DFT results

| crystal | case | method | remark | reactive adsorption energy from the gas (negative if exothermic) [eV] |
|---|---|---|---|---|
| Me2AlCl on Si(111) whose top Si atoms each carry one F | coverage 0.87 per nm², reacted: AlC2H6FCl (with F from the surface, on Si) | RPBE-D3//r²SCAN+rVV10 | not checked against measurements; an idealized termination; counts from the monomer, though the vapour can be largely dimers; other products may be lower | -0.44 |